Computed values

Compound  Symmetry  Case  Theory  Remark  Result
InGa2P2Sb  Imm2  Se substituting for P (next to 4 Ga), 1 in 10  PBEsol  -  calculated E_gap (HOMO-LUMO) 0.000 eV
θ-tantalum mononitride  P-6m2  (11-20) surface, 8.8 Å film  SevenNet-0 (machine-learned potential)  -  surface energy σ 1.97 J/m²
GaAl2As3  P3m1  -  HSE06@PBE  -  calculated E_gap 1.91 eV
magnesia  -  Co_Mg center, 1 in 27  r2SCAN  doubtful: the run may have ended in a false, metastable or unconverged electronic or spin state  substitution energy 4.32 eV
Nb5Mo4  I4/mmm  (100) surface, 14.4 Å film  HSE06  -  calculated E_gap 0.00 eV
stannite Cu2CdSiTe4  I-42m  -  HSE06  -  calculated largest gap near E_F 1.316 eV; calculated E_gap (HOMO-LUMO) 1.316 eV
Ni2B  I4/mcm  Sc substituting for Ni, 1 in 16  r2SCAN  -  lattice constant a 4.995 Å; c lattice constant 4.286 Å; mean dopant–neighbour distance over the 15 closest atoms 2.544 Å; ΔV/V (per-atom volumes) 4.466 %
TiSn4S5Se5  -  Bi_S center (site 1 of 5) in a sheet, 1 in 10  r2SCAN  -  calculated largest gap near E_F 0.494 eV; calculated E_gap (HOMO-LUMO) 0.000 eV
Ag5Cu3  C2/m  -  SevenNet-l3i5 (machine-learned potential)  -  shear modulus (VRH average) 25.19 GPa; polycrystalline Young's modulus (Hill) 69.89 GPa; Poisson's ratio (Hill) 0.388; isotropic aggregate V_P 3.777 km/s; transverse elastic wave velocity in the polycrystal 1.619 km/s; Debye temperature from elastic constants 217.2 K
CaGe2P2  C2/m  -  BEEF-vdW  -  reflectance (589 nm) 44.58 %; index of refraction n for 589 nm light 4.547; imaginary refractive index (589 nm) 1.432; index of refraction n for 193 nm light 0.652; imaginary refractive index (193 nm) 2.187
Sc6Sb5Te  C2/m  -  PET-MAD-S 1.6 (machine-learned potential)  without LO-TO splitting  highest Γ-point phonon frequency 214 cm-1
La2IrAg  R-3m  (11-20) surface, 12.6 Å film  BEEF-vdW  -  calculated E_gap 0.00 eV
CoPTe  Pbca  -  r2SCAN  -  Debye temperature from elastic constants 477.3 K
Sc7MoN8  P4/mmm  far pair  PBEsol  doubtful  pair binding energy (negative = bound) 0.121 eV
Ti2SiAs3  P-4m2  Va_Si⁰ center, 24-atom cell, from the pure elements  SevenNet-l3i5 (machine-learned potential)  -  E_form 0.02 eV
Mg2PtPd3  Cmmm  -  PET-OMAD-S (machine-learned potential)  -  lowest ω_opt(Γ) (< 0 if imaginary) 103.0 cm-1
Nb6Mo  C2/m  -  LDA  -  near-Fermi-level density of states (DOS, window half-width ≈ 0.2 eV) 1.249 states/eV per atom
Sc5CoZn4  P4/mmm  Hg_Zn center (8-fold site), 1 in 16  SOGGA  -  near-Fermi-level density of states (DOS, window half-width ≈ 0.4 eV) 0.778 states/eV per atom; degree of spin polarisation around E_F 0.77 %; largest local spin magnetic moment μ_spin 0.777 μ_B
Ag3Cu  P4/nmm  (101) surface, 8.4 Å film  HSE06  -  calculated E_gap 0.00 eV
β-selenium(IV) oxide  Pmc2_1  -  HSE06+D3(BJ)  -  calculated largest gap near E_F 5.193 eV; calculated E_gap (HOMO-LUMO) 5.193 eV
Ca2LaTaO6  C2/m  (010) surface, 11.7 Å film  HSE06  -  CBM depth below vacuum 2.11 eV
Al6As5Sb  Pmm2  Al_Sb⁰ center, 72-atom cell, from the pure elements  PET-OMat-S (machine-learned potential)  -  E_form 2.25 eV
ZrTi3Se8  P-3m1  -  rev-vdW-DF2  -  calculated E_gap 0.00 eV
Sr3Ag8In3  C2/m  Va_In⁰ center (next to 6 Ag and 2 In), 28-atom cell  HSE06  -  near-Fermi-level density of states (DOS, window half-width ≈ 0.4 eV) 0.384 states/eV per atom
Hf5CdSi4  P4/m  middle pair  HISS  doubtful: it includes the strain energy of another functional's geometry  pair binding energy (negative = bound) -0.295 eV
Ta2Fe3Co  R-3m  -  r2SCAN  -  lattice constant a 4.849 Å; c lattice constant 11.81 Å
tetragonal lanthanum vanadate  I4_1/amd  Se_V center, 1 in 8  vdW-DF-cx  doubtful: it includes the strain energy of another functional's geometry  substitution energy 8.08 eV
BaAu2SnS4  I222  -  HSE06  -  formation energy -0.85 eV/atom
Ca4IrO6  R-3c  Sb_Ir center, 1 in 4  optB88-vdW  doubtful: it includes the strain energy of another functional's geometry  substitution energy -0.75 eV
Ca5InSi2  Fmmm  N_i⁰ center, 32-atom cell, from the pure elements  HSE06  doubtful: it includes the strain energy of another functional's geometry  E_form -0.91 eV
Zr2N  P-3m1  (10-10) surface, 14.1 Å film  PBEsol  -  surface energy σ 2.43 J/m²
Co6BSn2  Fm-3m  (111) surface, 17.2 Å film  PBEsol  -  net spin moment 0.37 Bohr magnetons per atom